formula & system & functional & remark & result \\
\hline
4H-SiC & substitutional Ni impurity at the C site, 4H polytype, quasi-cubic C site, charge q = 0, defect density 1 × 10²⁰ cm⁻³, orientation-averaged & r2SCAN + T-matrix and Boltzmann transport & this method missed its lab check & lattice thermal conductivity at 300 K (with only the defect's mass change) 229 W/(m K); lattice thermal conductivity at 300 K (with only the defect's force-constant change) 130 W/(m K) \\
gas-phase reaction RuF5 + H2 → RuHF4 + HF & - & PBE0-D3(BJ) & not checked against measurements & reaction enthalpy at 298 K -90.9 kJ/mol; reaction entropy at 298 K and 1 bar 25 J/(mol K) \\